{"formula": "Cs2InBr5", "sg": "I4mm, No. 107", "xc": "SG4", "remark": "doubtful", "hole effective mass m_h* harmonically averaged over directions [m₀]": 2.023}
{"formula": "Sc3Ni4Ge2Si2", "sg": "Immm", "case": "Cu substituting for Ni, 25% Cu", "xc": "LDA", "density of states N(E) averaged over approximately E_F ± 0.4 eV [states/eV per atom]": 0.509}